Calculated properties

We ran HISS + one-dimensional multiphonon theory with HSE06 coupling on the point defect Co_Al in corundum (aluminium oxide) (N↑ − N↓ equivalent to 0 μB at q = 0 and 1 μB at q = -1, higher-lying local minimum at q = -1) (remark: a lower electronic state was found; other routes probably dominate; such values missed their lab check badly, and real capture can be far faster) and found that its hole capture cross-section σp at 300 K via direct multiphonon emission, defect charge q = -1 before capture is 1.7e-24 cm².
When N out-diffusion at the Ni/Si-terminated NiSi(010) surface (b<a<c axes, the most weakly bound of 6 adsorbed N atoms per cell (10.4 atoms/nm²), the others staying on the surface, from the minimum-energy site in the 2.15–4.3 Å depth range to the minimum-energy site in the 0–2.15 Å depth range) is calculated with BEEF-vdW on rescaled rev-vdW-DF2 geometries (remark: not checked against measurements; a whole plane shifted sideways, so it may depend on the slab's size; not the effective barrier, as the route passes a lower minimum that would trap the atom), the saddle-point energy relative to the initial site, ZPE not included is 0.86 eV.
When the La_Zr-Y_Zr associate in zircon (ZrSiO4) (charge 0, spin 1, about C1 symmetry, nucleus: Zr with 8 O at 2.05 to 2.30 Å, 2.12 Å from the atom with the most spin) is calculated with r²SCAN on HSE06 geometries (remark: the defect's images may have set the spin's place), the CQ(⁹¹Zr) is -24.1 MHz and the site spin magnetisation (Voronoi-cell integration) is -0.012 electrons.
When the band of the rock of CH3 bonded to C (mixed with the twist of CH2 bonded to C and Zn; 2 modes per cell) at the reacting site after the step Hf-O-H* + ZnEt2 → Hf-O-ZnEt* + C2H6 (earlier: HfCl4 binds at O-H and loses Cl as HCl, then H2O replaces the grafted group's Cl with OH, releasing HCl (three times)) on α-cristobalite SiO2(101) surface with 4.9 single silanol groups per nm² (1.6 nm² per periodic cell) is calculated with PBEsol (remark: not checked against measurements; another conformer than in r2SCAN+rVV10; the product may have lower forms; rough, from few k-points), the IR intensity per cell summed over both in-plane directions is 180 km/mol.
We ran r2SCAN on B on Ga's site next to Sn on Ga's site in wurtzite GaN (space group P63mc) (charge +1, C1 symmetry, local vibrational mode: the highest of 7) (remark: may lie within the host's longitudinal optical band) and found that its proportion of the vibrational mode's kinetic energy localised on the boron of the defect is 0.46, its mode kinetic energy fraction on N at 1.67 Å from the defect's B is 0.10, its mode kinetic energy fraction on N at 1.70 Å from the defect's B is 0.09, its mode kinetic energy fraction on N at 1.65 Å from the defect's B is 0.08, its mode kinetic energy fraction on N at 1.63 Å from the defect's B is 0.04 and its vibration angle of the defect's B atom with respect to the c-axis is 73 °.
We ran r2SCAN on an In atom (neighbours O at 2.05, 2.05 and 2.14 Å; nearest metal Zn at 3.34 Å; 1.96 Å from the defect) with the most spin in its sphere at an O vacancy with one H 2.7 Å away (charge 0; as H on metal; the missing O was bonded to 2 In and 2 Zn; the metals nearest to the vacant site are In at 2.0 Å, Zn at 2.0 Å, In at 2.2 Å, Zn at 2.7 Å and Ga at 3.6 Å) in amorphous In-Ga-Zn-O (In:Ga:Zn = 5:1:6) (remark: a learned potential made the glass; this form is never the stable one in HSE06) and found that its spin-up minus spin-down s-electron count in the atomic PAW sphere is 0.149 electrons, its p component of the local spin magnetization in the PAW sphere is 0.117 electrons and its d-projected spin population within the atomic PAW sphere is -0.004 electrons.
We ran optB86b-vdW on a heterostructure of monolayer PtS2 on polar monolayer CuBiP2S6 ((√3×√3)R30° on (1×1), polar layer strained to fit, with PtS2 on its Cu-free face and its dipole pointing away from that face) (remark: not checked against measurements) and found that its vdW gap d_vdW (atomic plane to atomic plane) is 3.000 Å and its electrostatic potential jump across the slab, top minus bottom vacuum is -0.470 V.
When the reactant complex of the gas-phase abstraction Co(EtCp)2 + OH → Co(cyclo[C(CHCH3)CHCHCHCH])(EtCp) + H2O (2S+1 = 3) is calculated with ωB97X-D3(BJ), the entropy difference ΔS vs. free reactants (298 K, 1 bar) is -129.8 J/(mol K), the Co–O bond length (additional bond between the reactants) is 1.79 Å, the Mayer bond order (MBO) of the additional Co–O bond linking the reactants is 1.08, the Hirshfeld charge of the first reactant fragment is 0.24 e and the net spin population on the first reactant fragment is 1.89.
We ran RPBE at r²SCAN's lattice on the N_O-Si_Hf associate in polar orthorhombic hafnium dioxide (space group Pca2_1) (charge +3, at a 3-fold site of O, C1 symmetry, local vibrational mode: the 2nd highest of 2) (remark: its lab check passed, but had no case like this) and found that its harmonic frequency is 819 cm⁻¹.
We ran r²SCAN on HSE06 geometries on the point defect Y_Sn in cassiterite (stannic oxide) (charge +1, spin 1, about C2v symmetry, nucleus: O with 2 Sn at 2.04 Å and 1 Y at 2.18 Å, 3.01 Å from the atom with the most spin, mean of 2 alike) and found that its site spin magnetisation (Voronoi-cell integration) is 0.045 electrons.
When Rh (metallic rhodium) (space group Fm-3m) (under [110] uniaxial compressive stress) is calculated with PBEsol (remark: not checked against measurements; in r2SCAN an instability sets in before the peak), the theoretical compressive strength at the first true-stress peak is 138.9 GPa and the compressive strain (L0 − L)/L0 at the stress peak is 18 %.
When an O atom (bonded to 3 In; 3.74 Å from the defect) at interstitial H (charge +1; as a hydroxyl; nearest metals Zn at 2.3 Å, Ga at 2.4 Å, In at 2.6 Å, Ga at 3.0 Å and In at 3.0 Å) in amorphous In-Ga-Zn-O (In:Ga:Zn = 3:2:1) is calculated with r2SCAN (remark: such values missed their lab check; a learned potential made the glass), the electric quadrupole coupling constant C_Q of the O-17 nucleus is 6.00 MHz and the electric field gradient asymmetry parameter is 0.16.